Computed values

When outward fluorine transport at the (100)-oriented copper surface (1.7 fluorine atoms per square nanometre, from its most stable site 2.15 to 4.3 Å down to its most stable site on the surface) is calculated with rev-vdW-DF2 + harmonic transition-state theory (remark: not checked against measurements; a lower route may have been missed; the saddle leads to a state with a displaced host atom), the base-10 logarithm of the rate constant in s⁻¹ at 200 °C is 12.8, the base-10 logarithm of the rate constant in s⁻¹ at 300 °C is 12.8 and the base-10 logarithm of the rate constant in s⁻¹ at 400 °C is 12.9.
We ran rev-vdW-DF2 + harmonic transition-state theory on near-surface diffusion of atomic S into the Mo(111) slab (1.9 S atoms/nm², from the most stable surface site to the most stable site 2.15–4.3 Å below the surface) (remark: not checked against measurements; the saddle leads to a state with a displaced host atom) and found that its base-10 logarithm of the rate constant in s⁻¹ at 200 °C is -58.3, its base-10 logarithm of the rate constant in s⁻¹ at 300 °C is -46.0 and its base-10 logarithm of the rate constant in s⁻¹ at 400 °C is -37.3.
When near-surface diffusion of atomic F into the Rh(100) slab (most weakly bound F adatom at a coverage of 10.4 atoms/nm² (6 per cell), the rest remaining adsorbed, from its most stable surface site to its most stable subsurface site within 2.15 Å of the surface) is calculated with BEEF-vdW + harmonic transition-state theory on rescaled rev-vdW-DF2 geometries and vibrations (remark: not checked against measurements; rough, as the saddle is mainly a motion of other atoms; the saddle leads to a state with another adatom moved), the base-10 logarithm of the rate constant in s⁻¹ at 200 °C is -12.5, the base-10 logarithm of the rate constant in s⁻¹ at 300 °C is -8.1 and the base-10 logarithm of the rate constant in s⁻¹ at 400 °C is -5.0.
When outward hopping of O atoms at the CoSi2(110) surface with Co/Si termination (least strongly bound atom of the O adlayer (4.9 nm⁻², 4 per cell), from its lowest-energy site within 2.15 Å below the surface to its lowest-energy adsorption site, other adatoms remaining on the surface) is calculated with BEEF-vdW + harmonic transition-state theory on rescaled rev-vdW-DF2 geometries and vibrations (remark: not checked against measurements; a whole plane shifted sideways, so it may depend on the slab's size), the base-10 logarithm of the rate constant in s⁻¹ at 200 °C is 6.3, the base-10 logarithm of the rate constant in s⁻¹ at 300 °C is 7.4 and the base-10 logarithm of the rate constant in s⁻¹ at 400 °C is 8.3.
We ran rev-vdW-DF2 + harmonic transition-state theory on F diffusion into the Si/Ti-terminated TiSi(210) surface (axes b < c < a, the most weakly bound atom of an adsorbed layer of 10.3 F atoms/nm² (10 per cell), with the others left on the surface, from its most stable site on the surface to that up to 2.15 Å deep) (remark: not checked against measurements; metastable, as a structure with a displaced host atom lies lower) and found that its base-10 logarithm of the rate constant in s⁻¹ at 200 °C is -12.7, its base-10 logarithm of the rate constant in s⁻¹ at 300 °C is -8.3 and its base-10 logarithm of the rate constant in s⁻¹ at 400 °C is -5.2.